Formula	System	Theory	Remark	Mean ICOHP in the starting surface of the oxygen–magnesium back bonds that remain intact, surface O subsequently bonded to 1 added H [eV]	Mean ICOHP of the intact O–Mg back bonds after modification, for surface O bonded to 1 added H [eV]
surface formed by adsorbing HBr on bare MgO(100) at an areal density of 11.4 nm⁻²	1.41 nm^2 surface supercell	r2SCAN+rVV10	a rebuilt layer, which a real surface needn't reach; from a provisional projection	-1.45	-1.14